Compound  System  Method  Remark  Result
otherwise H-passivated AlN(0001) slab with the 2×2 N-adatom structure  reaction C2H5* + H* → C2H6(g) (recombinative desorption) at an adatom and the nearest rest atom (N-C2H5 and Al-H), 1.00 nm² surface cell  transition-state theory on r2SCAN+rVV10  this method missed its lab check on barriers; a lower path may exist  log10(k/s⁻¹) at 1100 °C 2.1; log10(k/s⁻¹) at 1350 °C 4.2; log10(k/s⁻¹) at 1600 °C 5.8
Si(100)-(2×1):H (one H per dimer atom)  reaction Si-H* + SiH2(NEt2)2 → Si-NEt2* + SiH3(NEt2) (ligand's swap with surface hydrogen), 1.18 nm² supercell  transition-state theory on HSE06-D3(BJ)//r2SCAN+rVV10  not checked against measurements; a higher saddle may lie on the way; a lower path may exist; crowded by its periodic images  log10(kf/s⁻¹) at 100 °C starting from the adsorbed pre-reaction complex -3.8; log10(kf/s⁻¹) at 200 °C starting from the adsorbed pre-reaction complex -0.4; log10(kf/s⁻¹) at 300 °C starting from the adsorbed pre-reaction complex 1.7; log10(kf/s⁻¹) at 400 °C starting from the adsorbed pre-reaction complex 3.2
Ge(100)-(2×1):H,SH in which every dimer carries one SH and one H and every SH sits on the same side of the row  etch step (*Ge)2(*GeH)Ge(SH) + H2O(g) + H2O(g) → (*Ge)2(*GeH)Ge(OH) + H2O(g) + H2S(g) (H2O replacing SH, with a second H2O as the proton's relay), Ge site with initial Ge–S 2.26 Å and Ge–Ge 2.45/2.46/2.50 Å, 1.28 nm² cell  transition-state theory on rev-vdW-DF2//r2SCAN+rVV10  r2SCAN+rVV10 missed its lab check on barriers; the products lie above the transition state  log10 of the rate coefficient in s⁻¹ for crossing the activation barrier from the adsorbed state, 25 °C -6.9; log10 of the rate coefficient in s⁻¹ for crossing the activation barrier from the adsorbed state, 250 °C 1.0; log10 of the rate coefficient in s⁻¹ for crossing the activation barrier from the adsorbed state, 600 °C 5.1
Si(110) surface with all other surface sites capped by H  reaction F* + H* → HF(g) (recombinative desorption) at two top atoms that face each other across a trough (Si-F and Ge-H), 1.25 nm² surface cell  transition-state theory on HSE06-D3(BJ)//r2SCAN+rVV10  r2SCAN+rVV10 missed its lab check on barriers; the products lie above the transition state; the saddle may be that of another motion  log10(k/s⁻¹) at 400 °C -7.3; log10(k/s⁻¹) at 600 °C -2.4; log10(k/s⁻¹) at 800 °C 0.6; log10(k/s⁻¹) at 1000 °C 2.7